Simulation summary

CsRbSr2As2 (space group P4mm) by r²SCAN+rVV10 => average QTAIM charge of Cs 0.67 e, average QTAIM charge of Rb 0.74 e, average QTAIM charge of Sr 1.34 e, average QTAIM charge of As -2.04 e
WCr2Ni9 (space group P4/mmm) by DFT (r2SCAN) => average QTAIM charge of W 0.85 e, average QTAIM charge of Cr 0.83 e, average QTAIM charge of Ni -0.28 e
Pt3ZnAl2 (space group P4/mmm) by DFT (r2SCAN) => Al quadrupolar coupling magnitude 2.03 MHz, highest pure quadrupole resonance frequency of aluminum 0.608 MHz
KBi(SO4)Cl2 (space group P2_12_12_1) by DFT (r2SCAN) => average Bader volume of K 21.3 Å³, average Bader volume of Bi 19.5 Å³, average Bader volume of S 3.5 Å³, average Bader volume of Cl 33.3 Å³, average Bader volume of O 16.1 Å³